A surface Al atom (bonded to 6 Ru and 4 Al, and to Al of the adsorbate; 0.1 Å below the adsorbate-free surface's top heavy atom) beside intact adsorbed AlMe2Cl on clean RuAl(110) (coverage 1.00 per nm²) was studied in r²SCAN+rVV10 (remark: at best metastable, as a reacted form is lower), where its shortest bond length Al-Ru equals 2.50 Å, its longest bond length Al-Ru equals 2.62 Å, its shortest bond length Al-Al equals 2.84 Å, its longest bond length Al-Al equals 2.99 Å and its bond length Al-Al (to the adsorbate) equals 2.70 Å.